DFT results

Within LAK on r²SCAN geometries, an In atom (bonded to 5 O; 3.61 Å from the defect) at interstitial H (charge -1; as H on metal; nearest metals In at 1.9 Å, In at 2.0 Å, In at 2.8 Å, In at 3.3 Å and In at 3.6 Å) in amorphous In2O3 (remark: such values missed their lab check, which had only other elements; a learned potential made the glass; usually not the lowest form at this charge) is found to have a C_Q (e²qQ/h) of ¹¹⁵In of 253 MHz.
Within HSE06 on r²SCAN geometries, an In atom (bonded to 5 O and 1 H; to 6 O without the defect; 2.03 Å from the defect) at an O vacancy holding one H (charge -1; as H on metal; the missing O was bonded to 3 In and 1 Ga; nearest metals In at 1.9 Å, In at 2.0 Å, Ga at 2.1 Å, In at 2.7 Å and Ga at 3.7 Å) in amorphous In-Ga oxide (In:Ga = 3:1) (remark: such values missed their lab check, which had only other elements; a learned potential made the glass; it may ionize in a larger cell; metals trap two of the electrons, and in HSE06 such forms are almost never as stable as charge +1) is found to have a C_Q (e²qQ/h) of ¹¹⁵In of -278 MHz.